Computed values

The (110) surface of Zr3ZnN (space group Cmcm) (6.4 Å film) was studied in HSE, where its work function φ equals 3.2 eV.
Within HSE, Hf1 Pb1 S4 Sr1 (space group Cmmm, No. 65) is found to have a calculated electronic band gap of 1.6 eV.
Neutral Zn_Pt in Cu1 Pt2 Zn1 (space group I4/mmm, No. 139) (32-atom supercell) was studied in HSE, where its electronic density of states near the Fermi level (within about 0.4 eV) equals 0.242 states/eV per atom.
Within SG4, Ta_W in N2 W1 Zn1 (space group P63mc, No. 186) (1 out of 8) (remark: doubtful: it includes the strain energy of another functional's geometry) is found to have an energy of substitution of -0.9 eV.
Within PET-OMat-S (machine-learned potential), MgZnSiGeP4 (space group I-4) is found to have an average volume per atom of 21 Å3/atom.
A sheet of Mg2BrI3 (space group Pm) (2 layers) was studied in r2SCAN+rVV10, where its electron affinity χ equals 2.4 eV.
Within HSEsol, ordered In0.4Ga0.6P0.2As0.8 (100) (space group Imm2, No. 44) (8.2 Å slab) (remark: doubtful: it includes the strain energy of another functional's geometry) is found to have a surface energy γ of 0.7 J/m².
TaNb2Si4Ge2 (space group P1) was studied in r²SCAN, where its polycrystalline shear wave velocity equals 4.288 km s⁻¹ and its elastic Debye temperature θ_D equals 570.2 K.
A neutral As vacancy in InAlAsSb (space group Pmn21) (32-atom cell, from the pure elements) was studied in HSE (remark: doubtful: it includes the strain energy of another functional's geometry), where its E_form equals 3.3 eV.
Within r2SCAN+rVV10, kotulskite (PdTe) (space group P63/mmc) is found to have an electronic density of states near the Fermi level (within about 0.4 eV) of 0.495 states/eV per atom.
Neutral Cu_i in In2 Se6 Zn3 (space group P3m1, No. 156) (33-atom supercell) was studied in PBEsol+D3 (remark: doubtful), where its total spin moment m_s of the cell equals 0.000 μB and its largest local spin magnetic moment μ_spin equals 0.000 μB.
Within GGA-PBEsol, Ge substituting for Ga (site 1 of 2) in Mg3Ga (space group R-3m) (1 in 8) is found to have an electronic density of states near the Fermi level (within about 0.4 eV) of 0.376 states/eV per atom.
Within OFR2, Au_Ir (4-fold site) in B2 Ga1 Ir5 Mg2 (space group P4/mbm, No. 127) (1 out of 20) (remark: doubtful: it includes the strain energy of another functional's geometry) is found to have an energy of substitution of 1.5 eV.
Neutral Pt_La in Ga2 In1 La1 Pt1 (space group P4/nmm, No. 129) (30-atom supercell) was studied in GGA-PBEsol, where its electronic density of states near the Fermi level (within about 0.4 eV) equals 0.452 states/eV per atom.
A neutral He interstitial in KAs4O6Br (space group P6/mmm) (36-atom cell) was studied in HSE, where its largest displacement of a host atom equals 0.431 Å.
In the lab, SnSe (Pnma) shows a formation enthalpy of -88.6 kJ/mol. rock-salt SnSe (space group Fm-3m) was studied in GGA-PBEsol, where its E_f equals -0.4 eV per atom.